First-principles data

crystal; space group; method; result
FrGdZnSe3; #63; r2SCAN+rVV10; formation energy -1.6 eV/atom
CsPtH2F8; P-1; DFT-r2SCAN; "nearest neighbours (H–F) 0.96 Å; nearest neighbours (Pt–F) 1.88 Å; nearest neighbours (Cs–F) 3.09 Å"
Ca2Rh3Ir; #166; DFT-r2SCAN; "elastic constant (C11) 223 GPa; elastic constant (C12) 98.2 GPa; elastic constant (C13) 107 GPa; elastic constant (C33) 247 GPa; elastic constant (C44) 51.8 GPa; elastic constant (C14) 10.2 GPa"
Ce2Co15Al2; #166; DFT-r2SCAN; volume 13 Å³/atom
La6Ag5Au; Cmmm; DFT-r2SCAN; states at the Fermi level 0.80 per eV per atom
L12 CoNi3; -; DFT-r2SCAN; "absorption of a small sphere in water (400 to 700 nm) 13 μm²/μm³; absorption of a small sphere in water (700 to 1350 nm) 3.2 μm²/μm³"
La4GaSiN; #63; DFT-r2SCAN; "permittivity at 633 nm (ε1) 3.0; permittivity at 633 nm (ε2) 14"
Mn2FeB2; #65; DFT-r2SCAN; "site moments (Mn) 2.20 μB; site moments (Fe) 2.57 μB; site moments (B) -0.11 μB"